DFT results

CdFeSe₂ (space group Cm, #8), +4.5% shear strain between [001] and [010] by PBEsol → maximum site-projected spin moment 2.959 μ_B, strain energy per atom 1.972 meV per atom, τ 0.611 GPa